{"formula": "intermetallic Mo3Al", "sg": "Fm-3m, #225", "case": "lattice fixed to that of Fe3Al", "xc": "PBEsol+SOC", "density of states within about 0.2 eV of the Fermi level [states/eV per atom]": 0.514}
{"formula": "Bi2RuCoO6", "sg": "C2/m", "xc": "TPSS", "calculated band gap [eV]": 0.0}
{"formula": "intermetallic W2RuAg", "sg": "P4/mmm, #123", "xc": "r2SCAN-L", "volume [Å³ per atom]": 16}
{"formula": "intermetallic MgTaRuCu", "sg": "P4222, #93", "xc": "PET-OMAD-S (machine-learned potential)", "transverse speed of sound in a polycrystal [km/s]": 2.192, "elastic Debye temperature [K]": 297.6}
{"formula": "In5AlN6 (indium aluminum nitride)", "sg": "Pm, #6", "xc": "vdW-DF", "calculated smallest direct gap [eV]": 0.276}
{"formula": "LaRuPbSi (lanthanum ruthenium lead silicide)", "sg": "P21/m, #11", "xc": "DFT-r2SCAN", "elastic Debye temperature [K]": 278.4}
{"formula": "Rb2KAg3Sb2 (rubidium potassium silver antimonide)", "sg": "R-3m, #166", "case": "+2% (10-10) biaxial strain, out-of-plane dimension fixed", "xc": "evGW@r2SCAN", "calculated smallest direct gap [eV]": 2.183}
{"formula": "intermetallic Ba2RhPdSn4", "sg": "Amm2, #38", "xc": "MN15-L", "remark": "doubtful: the k-mesh, or the interpolation on it, may be too coarse", "density of states within about 0.2 eV of the Fermi level [states/eV per atom]": 0.455}
{"formula": "Ga3PAs2", "sg": "I-4m2, #119", "xc": "DFT-r2SCAN", "volume [Å³ per atom]": 22}
{"formula": "Fe2WMoS8 (iron tungsten molybdenum sulfide)", "sg": "Imm2, #44", "xc": "rev-vdW-DF2", "calculated band gap [eV]": 0.0}
{"formula": "Sc8C2N2Se3S", "sg": "C2/m, #12", "xc": "WC", "calculated band gap [eV]": 0.0}
{"formula": "C18H12N2O2", "sg": "C2, #5", "case": "at 6 GPa", "xc": "r2SCAN+D3(BJ)", "volume [Å³ per atom]": 8}
{"formula": "ZrW2TiC4 (zirconium tungsten titanium carbide)", "sg": "C2/m, #12", "xc": "DFT-r2SCAN", "density of states within about 0.2 eV of the Fermi level [states/eV per atom]": 0.298}
{"formula": "intermetallic LaScCu2Ni2", "sg": "P-3m1, #164", "xc": "DFT-PBEsol", "volume [Å³ per atom]": 17}
{"formula": "intermetallic TiCoPtAl", "sg": "F-43m, #216", "xc": "DFT-PBEsol", "density of states within about 0.2 eV of the Fermi level [states/eV per atom]": 0.807, "mean Fermi velocity [10⁵ m/s]": 2.258, "spin polarisation near the Fermi level [%]": -11.90, "largest spin moment on one atom [μB]": 1.203}
{"formula": "intermetallic LiVIrAl", "sg": "F-43m, #216", "xc": "PET-OMat-S+D3(BJ) (machine-learned potential)", "formation energy [eV per atom]": -0.6}
{"formula": "intermetallic ScPt2Hg", "sg": "P4/mmm, #123", "xc": "LAK", "reflectance at 589 nm [%]": 54.03, "refractive index at 589 nm": 3.601, "extinction coefficient at 589 nm": 3.188, "refractive index at 193 nm": 1.069, "extinction coefficient at 193 nm": 1.774}
{"formula": "Zr2NbW8", "sg": "C2/m", "case": "at 6 GPa", "xc": "DFT-PBEsol", "volume [Å³ per atom]": 16}
{"formula": "RhAsS", "sg": "Pmn21", "case": "on the lattice of CoAsS", "xc": "DFT-HSE06", "calculated band gap [eV]": 1.0, "experiment": "unstrained RhAsS (phase not stated): band gap 1.2 eV"}
{"formula": "Ca2Ga2O5 (calcium gallium oxide)", "sg": "Ima2, #46", "case": "+2% (001) biaxial strain, out-of-plane dimension fixed", "xc": "DFT-r2SCAN", "energy relative to the unstrained cell [meV/atom]": 9.670, "mean in-plane stress, positive in tension [GPa]": 6.443}
{"formula": "SrLa2SnO6 (strontium lanthanum tin oxide)", "sg": "R3, #146", "case": "+2% (0001) biaxial strain, out-of-plane dimension fixed", "xc": "DFT-PBEsol", "mean electron effective mass [electron masses]": 0.53}
{"formula": "intermetallic Fe2Rh5Pt", "sg": "I4/mmm, #139", "case": "(001) in-plane biaxial strain of +3%", "xc": "optB86b-vdW", "density of states within about 0.2 eV of the Fermi level [states/eV per atom]": 1.000, "spin polarisation near the Fermi level [%]": 16.83, "largest spin moment on one atom [μB]": 3.081}
{"formula": "C10H4Cl2N2S", "sg": "P-1, #2", "case": "at 6 GPa", "xc": "B1WC", "calculated band gap [eV]": 1.9}
{"formula": "LaMnGe", "sg": "Pmmn", "case": "spins parallel", "xc": "AM05", "net magnetic moment [μB per atom]": 0.6}
{"formula": "intermetallic Ta2WCo5", "sg": "Pmmm, #47", "xc": "rMS-RPBEl", "remark": "doubtful: it includes the strain energy of another functional's geometry", "formation energy [eV per atom]": -0.1}
{"formula": "Hf2Nb3N4 (hafnium niobium nitride)", "sg": "P-3m1, #164", "xc": "DFT-r2SCAN", "density [g/cm³]": 10.56, "mean distance to the nearest neighbour [Å]": 2.212, "lattice constant a [Å]": 3.130, "lattice constant c [Å]": 12.81, "mean distance from the Nb site to its first shell of neighbours [Å]": 2.239}
{"formula": "Ga2Al3AsSb4", "sg": "Cm", "case": "+2% uniaxial strain along [010], other dimensions held", "xc": "DFT-r2SCAN", "calculated smallest direct gap [eV]": 0.705}
{"formula": "Al2Ge2TeSe", "sg": "P2/m", "xc": "rev-vdW-DF2", "volume [Å³ per atom]": 27}
{"formula": "YAlCl6 (yttrium aluminum chloride)", "sg": "C2, #5", "case": "(001) in-plane biaxial strain of +1%", "xc": "HSE06+D3", "volume [Å³ per atom]": 28}
{"formula": "intermetallic TaNi7", "sg": "Fm-3m, #225", "xc": "OFR2", "net magnetic moment [μB per atom]": 0.2}
{"formula": "MgAg2Sn", "sg": "P4/mmm", "xc": "DFT-HSE06", "formation energy [eV per atom]": -0.1}
{"formula": "Sr3Ta2O8 (strontium tantalum oxide)", "sg": "R-3m, #166", "case": "+2% uniaxial deformation along [1-100]", "xc": "MACE-MPA-0 (machine-learned potential)", "remark": "doubtful: the cells may differ in a second way, such as a distortion that only some of them made, so their differences needn't come from the stated change", "energy relative to the unstrained cell [meV/atom]": -3.206, "uniaxial stress, positive in tension [GPa]": -0.157}